Task: estimate the LAK on r2SCAN geometries result for an In atom (bonded to 5 O; 3.91 Å from the defect) at an O vacancy holding two H (charge +2; as one H on metal and a hydroxyl; the missing O was bonded to 1 In, 1 Ga and 1 Zn; nearest metals Zn at 1.9 Å, Ga at 2.0 Å, In at 2.5 Å, Ga at 2.7 Å and Ga at 3.1 Å) in amorphous InGaZnO4 (remark: such values missed their lab check, which had only other elements; a learned potential made the glass).
Answer: quadrupole coupling C_Q of ¹¹⁵In 263 MHz

Task: estimate the HSE06 on r2SCAN geometries result for an In atom (bonded to 5 O; 3.45 Å from the defect) at an O vacancy (charge +2; the missing O was bonded to 3 In and 1 Zn; nearest metals Zn at 2.1 Å, In at 2.4 Å, In at 2.7 Å, In at 2.8 Å and Ga at 3.2 Å) in amorphous multicomponent oxide with In, Ga and Zn cations in a mole ratio of 4:1:1 (remark: such values missed their lab check, which had only other elements; a learned potential made the glass; includes a lasting rearrangement of the glass).
Answer: quadrupole coupling C_Q of ¹¹⁵In 226 MHz

Task: estimate the HSE06 on r2SCAN geometries result for an In atom (bonded to 5 O; 3.70 Å from the defect) at an O vacancy holding one H (charge +1; as H on metal; the missing O was bonded to 1 In, 1 Ga and 1 Zn; nearest metals Ga at 1.8 Å, Zn at 1.9 Å, In at 2.2 Å, In at 3.5 Å and Ga at 3.5 Å) in amorphous In-Ga-Zn oxide (In:Ga:Zn = 2:1:2) (remark: such values missed their lab check, which had only other elements; a learned potential made the glass).
Answer: quadrupole coupling C_Q of ¹¹⁵In -251 MHz

Q: What does HSE06 on r2SCAN geometries give for an In atom (bonded to 4 O; 2.75 Å from the defect) at an O vacancy holding two H (charge +2; as one H on metal and a hydroxyl; the missing O was bonded to 4 In; nearest metals In at 1.9 Å, In at 2.2 Å, In at 2.3 Å, In at 2.5 Å and In at 3.7 Å) in amorphous In2O3 (remark: such values missed their lab check, which had only other elements; a learned potential made the glass; the sign means little, as η is near 1)?
A: The quadrupole coupling C_Q of ¹¹⁵In is 198 MHz.

Q: What does LAK on r2SCAN geometries give for an In atom (bonded to 6 O at 2.12 to 2.34 Å) (the lower in coupling of 2 such) in a-In-Zn-O (cation ratio In:Zn = 1:1) (defect-free, quenched sample 4) (remark: such values missed their lab check, which had only other elements; a learned potential made the glass)?
A: The quadrupole coupling C_Q of ¹¹⁵In is 170 MHz.

Task: estimate the HSE06 on r2SCAN geometries result for an In atom (bonded to 5 O and 1 H; to 6 O without the defect; 2.20 Å from the defect) at an O vacancy holding one H (charge +1; as H on metal; the missing O was bonded to 3 In; nearest metals In at 2.0 Å, In at 2.0 Å, In at 2.2 Å, Ga at 3.5 Å and Zn at 3.7 Å) in amorphous multicomponent oxide with In, Ga and Zn cations in a mole ratio of 3:1:2 (remark: such values missed their lab check, which had only other elements; a learned potential made the glass).
Answer: quadrupole coupling C_Q of ¹¹⁵In -230 MHz

Task: estimate the HSE06 on r2SCAN geometries result for an In atom (bonded to 5 O at 2.05 to 2.43 Å) in amorphous multicomponent oxide with In, Ga and Zn cations in a mole ratio of 2:2:1 (defect-free, quenched sample 7) (remark: such values missed their lab check, which had only other elements; a learned potential made the glass).
Answer: quadrupole coupling C_Q of ¹¹⁵In 272 MHz

Q: What does HSE06 on r2SCAN geometries give for an In atom (bonded to 7 O at 2.14 to 2.61 Å) in amorphous In-Ga-Zn oxide (In:Ga:Zn = 2:1:1) (defect-free, quenched sample 2) (remark: such values missed their lab check, which had only other elements; a learned potential made the glass)?
A: The quadrupole coupling C_Q of ¹¹⁵In is -126 MHz.

Q: What does LAK on r2SCAN geometries give for an In atom (bonded to 6 O; 3.81 Å from the defect) at interstitial H (charge -1; as H on metal; nearest metals In at 1.8 Å, In at 2.0 Å, Ga at 2.1 Å, In at 2.6 Å and In at 3.5 Å) in amorphous multicomponent oxide with In, Ga and Zn cations in a mole ratio of 4:2:3 (remark: such values missed their lab check, which had only other elements; a learned potential made the glass; usually not the lowest form at this charge)?
A: The quadrupole coupling C_Q of ¹¹⁵In is 95 MHz.

Task: estimate the r²SCAN result for an In atom (neighbours O at 2.08, 2.13, 2.22 and 2.22 Å; H at 1.84 Å; nearest metal Zn at 2.97 Å; 1.84 Å from the defect) at an O vacancy holding one H (charge +1; as H on metal; the missing O was bonded to 4 In; nearest metals In at 2.0 Å, In at 2.2 Å, In at 2.8 Å, In at 3.0 Å and In at 3.6 Å) in amorphous In-Zn oxide (In:Zn = 5:1) (remark: such values missed their lab check, which had only other elements; a learned potential made the glass).
Answer: quadrupole coupling C_Q of ¹¹⁵In -155 MHz and field-gradient asymmetry η 0.46

Task: estimate the HSE06 on r2SCAN geometries result for an In atom (neighbours O at 2.05, 2.12 and 2.16 Å; H at 1.71 and 2.39 Å; nearest metal Zn at 2.99 Å; 1.71 Å from the defect) at an O vacancy holding two H (charge 0; as two H on metals; the missing O was bonded to 3 In and 1 Ga; nearest metals Ga at 1.9 Å, In at 2.3 Å, In at 2.3 Å, In at 2.4 Å and In at 3.5 Å) in amorphous multicomponent oxide with In, Ga and Zn cations in a mole ratio of 5:1:3 (remark: such values missed their lab check, which had only other elements; a learned potential made the glass).
Answer: quadrupole coupling C_Q of ¹¹⁵In -462 MHz and field-gradient asymmetry η 0.65

Q: What does r²SCAN give for an In atom (with a share of the trapped electrons; neighbours O at 2.08, 2.16 and 2.18 Å; nearest metal Ga at 2.69 Å; 3.93 Å from the defect) at interstitial H (charge -1; as a hydroxyl; nearest metals In at 2.4 Å, In at 2.5 Å, In at 2.9 Å, Ga at 2.9 Å and Ga at 3.3 Å) in amorphous multicomponent oxide with In, Ga and Zn cations in a mole ratio of 3:1:1 (remark: such values missed their lab check, which had only other elements; a learned potential made the glass; metals trap two of the electrons, and in HSE06 such forms are almost never as stable as charge +1)?
A: The quadrupole coupling C_Q of ¹¹⁵In is -279 MHz and the field-gradient asymmetry η is 0.77.

Q: What does LAK on r2SCAN geometries give for an In atom (bonded to 5 O; 3.87 Å from the defect) at an O vacancy holding two H (charge +2; as one H on metal and a hydroxyl; the missing O was bonded to 3 Ga; nearest metals Ga at 1.8 Å, Ga at 2.4 Å, Ga at 2.8 Å, Ga at 2.9 Å and Ga at 3.1 Å) in amorphous multicomponent oxide with In, Ga and Zn cations in a mole ratio of 1:4:1 (remark: such values missed their lab check, which had only other elements; a learned potential made the glass)?
A: The quadrupole coupling C_Q of ¹¹⁵In is -287 MHz.

Q: What does LAK on r2SCAN geometries give for an In atom (bonded to 6 O; 3.03 Å from the defect) at interstitial H (charge +1; as a hydroxyl; nearest metals In at 2.6 Å, In at 2.7 Å, In at 2.7 Å, Ga at 2.9 Å and In at 3.0 Å) in amorphous In-Ga-Zn oxide (In:Ga:Zn = 10:1:1) (remark: such values missed their lab check, which had only other elements; a learned potential made the glass)?
A: The quadrupole coupling C_Q of ¹¹⁵In is 199 MHz.